Simulation summary

ZnSnP₂(110) deposited on InP(110) was studied in r2SCAN+rVV10, where its work of separation equals 1.73 J/m², its shortest distance across equals 2.36 Å and its interface dipole equals 0.139 eV.

BaSe₃(100) deposited on InP(111)B was studied in r2SCAN+rVV10, where its work of separation equals 1.33 J/m², its shortest distance across equals 2.27 Å and its interface dipole equals -0.474 eV.

CaHCl(001) deposited on GaSe(0001) (P6₃/mmc) was studied in r2SCAN+rVV10, where its work of separation equals 0.181 J/m², its shortest distance across equals 3.51 Å and its interface dipole equals -0.142 eV.

I41/a SrZnF4(001) on P42/nmc ZrO2(001), fit 2 was studied in r2SCAN+rVV10, where its work of separation equals 1.43 J/m², its shortest distance across equals 1.91 Å and its interface dipole equals -0.983 eV.

Within r2SCAN+rVV10, Ni(111) deposited on YAg(111) is found to have a work of separation of 2.96 J/m², a shortest distance across of 2.55 Å and a contact potential of 1.38 eV.

Within r2SCAN+rVV10, P63/mmc Mg(0001) on F-43m ZnSe(110) (remark: this method failed a lab check: work of separation) is found to have a work of separation of 0.747 J/m².

Within r2SCAN+rVV10, MoSe₂(0001) deposited on CrGeTe₃(0001) is found to have a work of separation of 0.288 J/m², a shortest distance across of 3.77 Å and an interface dipole of 0.0906 eV.

P-6m2 GaSe(0001) on Pnma YF3(101) was studied in r2SCAN+rVV10, where its work of separation equals 0.282 J/m², its shortest distance across equals 2.90 Å and its interface dipole equals -0.245 eV.

Within r2SCAN+rVV10, W₅Si₃(110) deposited on cubic CdSe(110) (remark: this method failed a lab check: work of separation) is found to have a work of separation of 1.80 J/m².

Within r2SCAN+rVV10, Fm-3m Li2S(110) on P42/mnm SnO2(110), fit 2 is found to have a work of separation of 0.952 J/m², a shortest distance across of 1.87 Å and an interface dipole of -1.46 eV.

Within r2SCAN+rVV10, Fm-3m Pt(111) on Fm-3m YH2(111) is found to have a work of separation of 3.68 J/m², a shortest distance across of 2.66 Å and a contact potential of 2.96 eV.

Pd(100) deposited on Cu₂HgSiSe₄(010) was studied in r2SCAN+rVV10 (remark: this method failed a lab check: work of separation), where its work of separation equals 1.63 J/m².

Within r2SCAN+rVV10, I4/mmm RbAgO(100) on F-43m GaAs(110) is found to have a work of separation of 0.655 J/m², a shortest distance across of 1.87 Å and an interface dipole of -2.65 eV.

CoF₂(100) deposited on hexagonal MoTe₂(0001) was studied in r2SCAN+rVV10, where its work of separation equals 0.303 J/m², its shortest distance across equals 3.19 Å and its interface dipole equals 0.300 eV.

YZn(100) deposited on monoclinic BiVO₄(010) was studied in r2SCAN+rVV10 (remark: this method failed a lab check: work of separation), where its work of separation equals 3.73 J/m².

LiZnN(110) deposited on TaON(100) was studied in r2SCAN+rVV10, where its work of separation equals 1.81 J/m², its shortest distance across equals 1.86 Å and its interface dipole equals -1.54 eV.

Sn(100) deposited on KPrO₂(0001) was studied in r2SCAN+rVV10 (remark: this method failed a lab check: work of separation), where its work of separation equals 0.283 J/m².

Within r2SCAN+rVV10, C2/c YNbO4(010) on P42/mnm MgF2(100) is found to have a work of separation of 1.34 J/m², a shortest distance across of 2.10 Å and an interface dipole of -0.993 eV.

AlInAs₂(112) [zincblende (110)] deposited on Ba₂ZnO₃(001), coincidence cell 3 was studied in r2SCAN+rVV10, where its work of separation equals 1.45 J/m², its shortest distance across equals 1.75 Å and its interface dipole equals 2.13 eV.

I-42d CuInS2(110) on F-43m SiC(110) was studied in r2SCAN+rVV10, where its work of separation equals 1.72 J/m², its shortest distance across equals 1.80 Å and its interface dipole equals 0.0478 eV.

Within r2SCAN+rVV10, TaRu(101) deposited on YIr₂(110) is found to have a work of separation of 4.54 J/m², a shortest distance across of 2.49 Å and a contact potential of 0.0585 eV.

Within r2SCAN+rVV10, hexagonal Si₃N₄(11-20) deposited on TiO₂(100) (P4₂/mnm), coincidence cell 3 is found to have a work of separation of 2.23 J/m², a shortest distance across of 1.63 Å and an interface dipole of 2.02 eV.

ScS(100) deposited on SrO(100), coincidence cell 2 was studied in r2SCAN+rVV10 (remark: this method failed a lab check: work of separation), where its work of separation equals 0.604 J/m².

Within r2SCAN+rVV10, CdCl₂(0001) deposited on Bi₂Te₃(0001) is found to have a work of separation of 0.180 J/m², a shortest distance across of 3.67 Å and an interface dipole of -0.0108 eV.

Mo₅Si₃(110) deposited on LaMg(110) was studied in r2SCAN+rVV10, where its work of separation equals 2.79 J/m², its shortest distance across equals 2.69 Å and its contact potential equals 1.22 eV.

Sc₃InN(110) deposited on Cu(111), coincidence cell 2 was studied in r2SCAN+rVV10, where its work of separation equals 2.28 J/m², its shortest distance across equals 2.34 Å and its contact potential equals -2.03 eV.

Pm-3m Ti3AlN(100) on P63/mmc Ta2GaC(0001) was studied in r2SCAN+rVV10, where its work of separation equals 4.08 J/m², its shortest distance across equals 2.66 Å and its contact potential equals -0.885 eV.

MoO₃(100) deposited on NaH(100) was studied in r2SCAN+rVV10, where its work of separation equals 0.477 J/m², its shortest distance across equals 2.38 Å and its interface dipole equals 2.42 eV.

Within r2SCAN+rVV10, Pm-3m SrTl(110) on P61 In2Se3(10-10) (remark: this method failed a lab check: work of separation) is found to have a work of separation of 1.38 J/m².

Au(110) deposited on BaB₂O₄(11-20) was studied in r2SCAN+rVV10 (remark: this method failed a lab check: work of separation), where its work of separation equals 0.735 J/m².

Within r2SCAN+rVV10, P21/m HfTe3(001) on Im-3m Nb(110) is found to have a work of separation of 1.89 J/m², a shortest distance across of 2.80 Å and a contact potential of 0.208 eV.

Hf₂S(0001) deposited on AgYTe₂(001) was studied in r2SCAN+rVV10 (remark: this method failed a lab check: work of separation), where its work of separation equals 2.09 J/m².